When Si(nPr)(OMe)3 adsorbed on Ru(0001), with a quarter layer of O in hcp hollows (2×2) (not dissociated, surface concentration 0.57E14 cm-2) is calculated with r2SCAN+rVV10, the net Bader charge on the adsorbate is 0.08 e and the work function change on adsorption is -0.94 eV.

We ran r2SCAN+rVV10 on Br₂ on fluorinated α-Al₂O₃(0001), bridging F density 15.3 × 10¹⁴ cm⁻² (not dissociated, surface concentration 0.73E14 cm-2) and found that its net Bader charge on the adsorbate is 0.02 e and its vacuum level shift on adsorption is 0.00 eV.

When HCOOH on a Si(100)-(2×1) slab whose dimers each hold one OH and one H, with all OH on the same side of the row (not dissociated, surface concentration 0.85E14 cm-2) is calculated with r2SCAN+rVV10 (remark: at best metastable, as a reacted form is lower in r2SCAN+rVV10), the net Bader charge on the adsorbate is -0.03 e and the vacuum level shift on adsorption is 0.04 eV.

We ran r2SCAN+rVV10 on EtNH2 adsorbed on bare Mo(110) (not dissociated, surface concentration 0.89E14 cm-2) and found that its net Bader charge on the adsorbate is 0.04 e and its work function change on adsorption is -0.93 eV.

We ran r2SCAN+rVV10 on trisilylamine adsorbed on amorphous Si3N4 with 4.3 NH2 and 4.3 NH per nm² (not dissociated, surface concentration 0.86E14 cm-2) (remark: one small patch, and a learned potential made the glass; the surface is metastable, as it has a lower form) and found that its net Bader charge on the adsorbate is -0.05 e and its vacuum level shift on adsorption is 0.49 eV.

We ran r2SCAN+rVV10 on Sn(NMe2)4 adsorbed on fluorinated monoclinic HfO2(-111), with 18.3 F per nm² (not dissociated, surface concentration 0.76E14 cm-2) (remark: the surface is metastable, as it has a lower form; a bond of the surface opens) and found that its net Bader charge on the adsorbate is 0.35 e and its vacuum level shift on adsorption is -2.65 eV.

We ran r2SCAN+rVV10 on RuO₄ adsorbed on TiN(111) terminated by a NH monolayer that continues the N sublattice (not dissociated, surface concentration 1.08E14 cm-2) (remark: an idealized termination; a bond of the surface opens) and found that its net Bader charge on the adsorbate is -1.42 e and its work function change on adsorption is 2.39 eV.

When CO adsorbed on amorphous SiO2 with 4.1 Si-CH3 per nm² (coverage 0.69 per nm², intact) is calculated with r2SCAN+rVV10 (remark: one small patch, and a learned potential made the glass), the net Bader charge on the adsorbate is 0.00 e and the vacuum level shift on adsorption is 0.02 eV.

We ran rev-vdW-DF2 on Ir(acac)(CO)2 adsorbed on Ir(111) precovered with 5.6 NH per nm² (1.61 nm² cell, acac: acetylacetonate) (remark: the layer rearranges into a higher form than its reference, and a lower one may exist; the layer has a lower arrangement that the search missed; the search may have missed a lower arrangement of the layer) and found that its net Bader charge on the adsorbate is -0.49 e, its work function change on adsorption is 0.16 eV and its highest harmonic wavenumber of the adsorbate is 3098 cm-1.

When the HCOOH/RuAl(110) adsorption system with a bare substrate (not dissociated, surface concentration 1.00E14 cm-2) is calculated with r2SCAN+rVV10 (remark: at best metastable, as a reacted form is lower in r2SCAN+rVV10), the net Bader charge on the adsorbate is -0.82 e and the work function change on adsorption is -0.60 eV.

When adsorbed CH₂CH on Rh(111) with preadsorbed CH₃C at 6.0 per nm² (A = 1.01 nm²) is calculated with rev-vdW-DF2, the net Bader charge on the adsorbate is -0.27 e, the work function change on adsorption is -0.07 eV and the highest harmonic wavenumber of the adsorbate is 2977 cm-1.